Simulation summary

Crystal; System; Functional; Remark; On-site force constant of Ni (softest direction) [eV/Å²]; On-site force constant of Ni (intermediate direction) [eV/Å²]; On-site force constant of Ni (stiffest direction) [eV/Å²]
4H-SiC; Ni atom occupying a Si lattice site, 4H, Si(h) site, charge state -1, 3 unpaired electrons; HSE06; "its small supercell probably lowers the symmetry; from a small supercell, whose images affect the defect strongly"; 15.6; 15.7; 16.0